First-principles data

Formula  Space group  System  Method  Remark  Result  experimental value
Pt$_6$Sr$_2$Si  C2/m, #12  -  r²SCAN  -  shortest distance from Pt to its first shell of neighbours 2.440 Å; longest distance from Pt to its first shell of neighbours 3.185 Å  -
HgCdCu$_4$Br$_8$  Amm2, #38  -  DFT-LDA  -  mean electron effective mass 0.17 m_e  -
SnGe4C  Cm  -  PET-OMAD-S (machine-learned potential)  -  volume 20.1 Å³/atom  -
AgSc2AlO5  P3m1  -  r²SCAN  -  mean electron effective mass 0.62 m_e  -
ZnSiO3  R3c  -  r²SCAN  -  formation energy -2.30 eV/atom  ZnSiO3 (phase not stated): formation enthalpy -1232 kJ/mol (298 K)
silicon (Si)  P4$_2$/mnm, #136  -  Tersoff (force field)  -  energy relative to the P43212 structure -251.6 meV/atom  -
ZnSnO3  R32  -  SevenNet-l3i5 (machine-learned potential)  -  elastic constant C44 45.11 GPa; Poisson's ratio (Hill average) 0.355; longitudinal speed of sound in a polycrystal 5.778 km/s; transverse speed of sound in a polycrystal 2.743 km/s; elastic Debye temperature 402.2 K  -
C$_8$H$_{16}$N$_2$O$_8$S$_2$  P$\bar{1}$, #2  at p = 3 GPa  HSE06+D3  -  computed band gap 4.47 eV  -
TeAsI  P3m1  -  HSE06+D3  doubtful: two programs disagree under rev-vdW-DF2  mean electron effective mass 0.41 m_e  -
CdSrRb$_2$P$_2$  P$\bar{4}$m2, #115  -  DFT-LDA  -  computed smallest direct gap 0.633 eV  -
PbNi$_5$As  P4/mmm, #123  -  DFT-LDA  doubtful: it includes the strain energy of another functional's geometry  formation energy -0.04 eV/atom  -
Co$_6$USc$_3$Ge$_2$  P3m1, #156  (0001) plane strained biaxially by +3%, remaining dimensions unchanged  r²SCAN  -  mean distance to the nearest neighbour 2.515 Å; shortest distance from Co to its first shell of neighbours 2.392 Å; longest distance from Co to its first shell of neighbours 3.026 Å  -
RuCr$_3$Nb$_2$Mn$_2$  Pmmm, #47  -  GGA-PBEsol  doubtful  formation energy 0.06 eV/atom  -
Hg$_2$KCl$_5$  Immm, #71  -  r2SCAN+D4  doubtful: it includes the strain energy of another functional's geometry  formation energy -1.07 eV/atom  -
LiAlSe2  No. 43  -  SCAN  -  median energy of the optical transitions 6.722 eV  -
δ-WN  P-6m2  -  MACE-MPA-0 (machine-learned potential)  doubtful  energy relative to the P63mc structure -38.51 meV/atom  -